Relaxed structures from a DFT study of the aqueous cleavage of the Sc-N bond of Sc(OH)F(H2O)-NHSc(OH)2(H2O) (a cluster model of ScN) by HF; 3 further explicit waters

They can include metastable forms and fragments. Learned potentials proposed many of the starting structures.

The reactants' complex (2 F, 15 H, 1 N, 8 O and 2 Sc atoms, singlet), relaxed in B3LYP-D4 in a continuum of water:
28
pbc="F F F"
O 1.595 -2.814 1.865
Sc 1.012 -1.25 0.855
O 2.03 -1.399 -0.883
O -0.349 -0.63 2.488
N -0.829 -1.439 -0.3
Sc -1.211 0.156 -1.748
O -0.222 1.871 -1.594
O 0.44 -0.822 -2.784
F -2.412 -0.013 -3.239
F -1.903 1.278 1.959
O 0.236 2.516 0.974
O -2.734 0.837 -0.355
O 1.981 0.632 1.348
H 2.233 -3.463 1.537
H 2.979 -1.248 -0.988
H -0.996 0.132 2.315
H 0.056 -0.456 3.351
H -1.631 -1.552 0.326
H 0.565 2.03 -2.134
H 0.852 -0.368 -3.534
H 1.185 -1.053 -2.11
H -2.435 1.028 0.604
H 0.076 2.349 0.003
H 1.343 1.422 1.244
H -3.299 1.576 -0.626
H -0.772 -2.316 -0.83
H 2.78 0.857 0.847
H -0.57 2.142 1.408

The products' complex (2 F, 15 H, 1 N, 8 O and 2 Sc atoms, singlet), relaxed in B3LYP-D4 in a continuum of water:
28
pbc="F F F"
O 1.682 2.929 -1.366
Sc 0.75 1.28 -0.961
O -0.969 0.901 -1.885
O 1.609 -0.202 0.326
N 1.848 0.051 -2.565
Sc -1.517 -1.653 1.206
O -1.806 0.267 1.842
O 0.064 -2.248 0.07
F -2.974 -2.905 1.414
F -0.502 -2.075 2.865
O 1.435 -0.215 3.03
O -2.45 -0.875 -0.672
O -0.263 1.982 0.817
H 1.688 3.468 -2.168
H -1.035 0.807 -2.846
H 1.082 -1.071 0.194
H 1.602 -0.072 1.311
H 1.692 0.411 -3.511
H -1.75 0.389 2.801
H 1.546 -0.927 -2.573
H -0.095 -2.369 -0.877
H -2.705 -1.542 -1.327
H 0.72 -0.896 3.063
H 1.033 0.586 3.398
H -1.895 -0.189 -1.174
H 2.862 0.04 -2.422
H -0.733 2.827 0.75
H -0.919 1.301 1.259

An intermediate (2 F, 15 H, 1 N, 8 O and 2 Sc atoms, singlet), relaxed in B3LYP-D4 in a continuum of water:
28
pbc="F F F"
O 0.942 3.163 -2.177
Sc 0.22 1.536 -1.309
O 2.101 0.46 -1.947
O -1.52 2.326 -0.571
N 0.813 1.024 0.741
Sc -0.306 -0.58 1.718
O -1.815 -2.025 2.579
O -1.988 0.81 1.425
F 0.001 -0.089 3.568
F 1.185 -1.865 1.563
O 2.328 -1.967 -0.846
O -1.104 -1.536 -0.136
O -0.748 -0.015 -2.19
H 1.68 3.171 -2.802
H 2.211 -0.451 -1.55
H -2.551 -2.348 2.034
H -1.589 3.263 -0.339
H 1.812 0.806 0.796
H 2.941 0.92 -1.801
H -1.883 1.461 0.629
H -2.885 0.446 1.382
H -0.764 -2.422 -0.331
H 1.822 -2.612 -1.362
H 1.904 -1.961 0.046
H -0.985 -0.991 -0.993
H 0.686 1.865 1.315
H -2.179 -1.88 3.467
H -0.327 -0.507 -2.909

An intermediate (2 F, 15 H, 1 N, 8 O and 2 Sc atoms, singlet), relaxed in B3LYP-D4 in a continuum of water:
28
pbc="F F F"
O 1.499 2.778 -1.215
Sc 0.432 1.078 -1.153
O 2.343 0.097 -2
O -1.319 1.835 -0.418
N 1.048 0.392 0.869
Sc -0.156 -0.953 2.092
O -1.745 -2.269 3.093
O -1.938 0.197 1.434
F -0.109 0.023 3.778
F 1.251 -2.236 2.51
O -0.046 1.578 -3.364
O -0.682 -2.185 0.332
O -0.413 -0.733 -1.702
H 2.112 3.064 -1.905
H 2.435 -0.864 -1.91
H -1.567 -2.572 3.998
H -1.349 2.76 -0.135
H 1.99 -0.004 0.79
H 3.2 0.469 -1.737
H -2.492 0.609 2.112
H -1.752 0.912 0.716
H -0.17 -3 0.225
H -0.835 1.165 -3.749
H -0.097 2.516 -3.604
H -0.576 -1.645 -0.558
H 1.176 1.253 1.413
H -2.031 -3.058 2.605
H -0.21 -1.208 -2.518

The products' complex (2 F, 15 H, 1 N, 8 O and 2 Sc atoms, singlet), relaxed in B3LYP-D4 in a continuum of water:
28
pbc="F F F"
O 1.527 3.501 -1.283
Sc 1.028 1.629 -0.903
O -0.541 0.703 -1.765
O 2.08 0.449 0.333
N 2.322 0.931 -2.692
Sc -1.4 -1.404 1.834
O -0.953 0.484 2.416
O 0.622 -1.592 0.954
F -3.32 -1.429 2.206
F -0.848 -2.338 3.456
O -1.974 -0.729 -0.192
O -1.565 -3.482 0.858
O -0.216 2.262 0.771
H 1.841 3.844 -2.13
H -0.536 0.365 -2.671
H 1.214 -0.795 0.725
H 2.61 0.763 1.078
H 2 1.31 -3.587
H -0.569 0.646 3.289
H 2.328 -0.088 -2.795
H 0.803 -2.279 0.296
H -2.112 -3.536 0.058
H -2.895 -0.464 -0.328
H -1.406 -0.17 -0.835
H -1.849 -4.223 1.417
H 3.299 1.218 -2.591
H -0.953 2.873 0.623
H -0.535 1.553 1.456

The reactants' complex (2 F, 15 H, 1 N, 8 O and 2 Sc atoms, singlet), relaxed in B3LYP-D4 in a continuum of water:
28
pbc="F F F"
O 1.981 -2.092 2.726
Sc 1.246 -0.792 1.475
O 2.516 -1.324 -0.247
O -0.299 0.041 2.786
N -0.369 -1.432 0.157
Sc -0.796 -0.012 -1.472
O -0.181 1.758 -0.256
O 1.093 -0.311 -2.122
F -1.833 -1.155 -2.647
F -1.922 1.64 1.706
O 1.912 1.086 1.217
O -2.714 0.494 -0.417
O -1.228 1.647 -2.948
H 2.77 -2.073 3.284
H 2.662 -2.268 -0.416
H -0.792 -0.572 3.352
H -0.981 0.682 2.384
H -1.228 -1.615 0.684
H 0.697 1.61 0.212
H 1.524 0.213 -2.81
H 2.045 -0.945 -1.076
H -2.552 0.906 0.487
H 2.776 1.236 0.807
H -1.307 1.447 -3.895
H -3.358 -0.22 -0.297
H -0.12 -2.326 -0.28
H -0.727 2.476 -2.889
H -0.814 1.9 0.496
